DFT results

r2SCAN run on RuPdSi4 (R-3m), neutral Ru(Pd), supercell size: 24 atoms finished: electronic DOS in a window of about ±0.4 eV centered on the Fermi energy = 0.437 states/eV per atom
PBEsol run on (11-20)-oriented Zr4InC2S surface (P-6m2), 5.0 Å thick film finished: specific surface energy = 2.28 J m-2
r2SCAN+rVV10+SOC run on (110)-oriented NbPt2 surface (I4/mmm), 4.8 Å thick film (remark: doubtful: it includes the strain energy of another functional's geometry) finished: specific surface energy = 2.11 J m-2
MACE-MPA-0 (machine-learned potential) run on TiVWMn (F-43m) finished: polycrystalline longitudinal sound velocity = 5.377 km s⁻¹, polycrystalline shear wave velocity = 2.507 km s⁻¹, Debye temperature Θ_D from the average sound velocity = 348.3 K
LDA run on Sr2Au3Ga4Sb (C222) finished: electronic DOS in a window of about ±0.4 eV centered on the Fermi energy = 0.373 states/eV per atom
HSE06 run on Mo3Ru (Pm-3n) finished: electronic DOS in a window of about ±0.4 eV centered on the Fermi energy = 0.852 states/eV per atom
PET-OMat-S (machine-learned potential) run on AuCuAlInTe4 (C2) finished: alloy formation enthalpy from the I-4 parent compounds AuCuIn2Te4 and AuCuAl2Te4 = 4.904 meV/atom
PBEsol run on Nb3Te (Pm-3n), S(Te), site fraction 1/16 finished: electronic DOS in a window of about ±0.4 eV centered on the Fermi energy = 0.535 states/eV per atom
LDA run on (10-11)-oriented ScCr6Ge6 surface (P6/mmm), 7.6 Å thick film (remark: doubtful: the cells may be in different spin or electronic states, so their differences needn't come from the stated change) finished: WF = 4.79 eV
HSE06 run on B2 TiRu (Pm-3m), Cu(Ti), x_Cu = 25% finished: electronic DOS in a window of about ±0.4 eV centered on the Fermi energy = 0.544 states/eV per atom
vdW-DF3-opt1 run on (110)-oriented MoRu2Al surface (P4/mmm), 4.2 Å thick film finished: electronic DOS in a window of about ±0.2 eV centered on the Fermi energy = 0.747 states/eV per atom
r2SCAN+SOC run on (100)-oriented Ta4Rh5 surface (I4/mmm), 8.4 Å thick film finished: electronic DOS in a window of about ±0.2 eV centered on the Fermi energy = 0.816 states/eV per atom
HSE06 run on Fe3Co2Pt3Ni4 (Pm), neutral V(Pt) (next to 3 Co, 4 Fe, 1 Ni and 4 Pt), pure-element reservoirs, 24-atom supercell (remark: doubtful: it includes the strain energy of another functional's geometry) finished: E_form = 1.63 eV
PBEsol run on CuGe2As3 (Cc) finished: formation energy = -0.01 eV atom⁻¹
PBEsol run on K2TaSnO6 (Fm-3m), neutral O(i), supercell size: 30 atoms (remark: doubtful: the average over energy may be far from the value at the Fermi level itself, and can even change the other way) finished: electronic DOS in a window of about ±0.4 eV centered on the Fermi energy = 0.528 states/eV per atom
PBEsol run on HfCrRuAl (F-43m), Ti substituting for Cr, 1 in 8 finished: substitutional energy = 0.17 eV
r2SCAN run on HfPd6Ag (P4/mmm), Pt(Pd) (next to 4 Ag and 8 Pd), site fraction 1/24 finished: substitutional energy = 0.01 eV
PBEsol run on (11-20)-oriented TiNb3CN3 surface (R3m), 6.2 Å thick film finished: mean distance to the closest neighbouring atom = 2.034 angstrom, film thickness measured between the outermost atomic centers = 4.794 angstrom, shortest nearest-neighbor distance = 1.959 angstrom
r2SCAN run on K2H2FeOF5 (C2/c) finished: maximum site-projected spin moment = 4.148 μB
r2SCAN run on In4AlSb5 (F222), Mg(In) (site 2 of 2), site fraction 1/12 finished: calculated maximum gap around the Fermi energy = 0.506 eV, calculated gap between the highest occupied and lowest unoccupied levels = 0.000 eV
TPSS run on NbW3S6Se2 (Imm2), V substituting for W (next to 6 S), 1 in 6 finished: electronic DOS in a window of about ±0.4 eV centered on the Fermi energy = 0.356 states/eV per atom
PBEsol run on NaSrGaF6 (P312), O(F), x_O = 16.7% finished: M_tot per cell = 1 μB, maximum site-projected spin moment = 0.809 μB
RPA@r2SCAN run on ZnSiO3 (zinc metasilicate) (R3c) finished: formation energy = -2.35 eV atom⁻¹; vs expt.: ZnSiO3 (phase not stated): formation enthalpy -1232 kJ/mol (298 K)
vdW-DF2 run on (11-20)-oriented Co2PdNi surface (P-6m2), 7.7 Å thick film finished: net magnetic moment μ = 1.15 μB/atom